DFT results

(0 1 0) CaPtGa2 surface (space group Cmcm), 5.0 Å thin film by r2SCAN+SOC => E_vac − E_F 2.90 eV
(1 0 1) Zr2Sn surface (space group I4/mmm), 13.8 Å thin film by r2SCAN => E_vac − E_F 3.08 eV
MoIr4Cu3Al4 (space group C2), (100) surface, 4.1 Å film by HSE06 => E_vac − E_F 4.59 eV
V2MoB4 (space group Immm), (100) surface, 4.5 Å film by r2SCAN+SOC => E_vac − E_F 4.70 eV
(0 1 0) Ca2RuSi2 surface (space group C2/m), 8.5 Å thin film by PBEsol => E_vac − E_F 3.46 eV
(1 1 0) Sc2SbTe surface (space group P4/mmm), 11.6 Å thin film by r2SCAN+SOC => E_vac − E_F 3.57 eV
(11-20) Sr2P surface (space group R-3m), 4.5 Å thin film by r2SCAN => E_vac − E_F 2.60 eV
TiCuSb (space group I4/mmm), (100) surface, 11.6 Å film by r2SCAN => E_vac − E_F 4.41 eV
(0 1 0) Sc6Te3SeS2 surface (space group C2/m), 17.4 Å thin film by r2SCAN => E_vac − E_F 3.13 eV
SrCuP (space group P-6m2), (11-20) surface, 18.2 Å film by r2SCAN-L => E_vac − E_F 2.91 eV
(1 0 0) Au4Ag3In2 surface (space group C2/m), 8.8 Å thin film by TM => E_vac − E_F 4.24 eV
(0 0 1) Pt2AuAg8 surface (space group C2/m), 6.1 Å thin film by PBEsol => E_vac − E_F 4.67 eV
Ta5Mo2, (0001) film, about 13 Å thick ({111} on the underlying cubic axes), with Nb for the outermost Ta by r2SCAN => E_vac − E_F 3.44 eV
(1 0 0) BaMg2Sn2 surface (space group P4/nmm), 9.7 Å thin film by r2SCAN => E_vac − E_F 3.51 eV
(1 0 0) Ca4Pd2N surface (space group I4/mmm), 7.0 Å thin film by rev-vdW-DF2 => E_vac − E_F 3.02 eV
V3Mo2Cr4 (space group P-3m1), (10-10) surface, 14.4 Å film by N12 => E_vac − E_F 3.64 eV